Calculated properties

crystal, symmetry, system, method, ΔE_sub [eV]
rhombohedral BiSbTe3, R3m, "titanium substitutional on bismuth, substituted fraction x = 1/7", PBE+D3(BJ), -0.48